Calculated properties

Ca4Pt4Si3 (space group C2/c, No. 15) was studied in r²SCAN, where its states at Fermi level with spin-orbit coupling equals 0.24 per eV per atom and its cohesive energy with spin-orbit coupling equals 4.97 eV/atom.
ordered Hf0.5Ti0.5Al3 (space group P4/mmm, No. 123) was studied in r²SCAN, where its states at Fermi level with spin-orbit coupling equals 0.47 per eV per atom and its cohesive energy with spin-orbit coupling equals 4.43 eV/atom.
CaIrIn5 (space group P4/mmm, No. 123) was studied in r²SCAN, where its states at Fermi level with spin-orbit coupling equals 0.34 per eV per atom.
AgAu8Zn2 (space group C2/m, No. 12) was studied in r²SCAN, where its states at Fermi level with spin-orbit coupling equals 0.28 per eV per atom.
Within r²SCAN, La2GaSn2 (space group C2/m) is found to have a states at Fermi level with spin-orbit coupling of 0.17 per eV per atom.
Within r²SCAN, Ta4Al3 (space group P6/mmm, No. 191) is found to have a states at Fermi level with spin-orbit coupling of 0.60 per eV per atom and a cohesive energy with spin-orbit coupling of 6.10 eV/atom.
Nb2MoTe2Se4 (space group R3m, No. 160) was studied in r2SCAN+rVV10, where its states at Fermi level with spin-orbit coupling equals 0.37 per eV per atom.
Zr5PtGa2 (space group I4/mcm) was studied in r²SCAN, where its states at Fermi level with spin-orbit coupling equals 0.95 per eV per atom.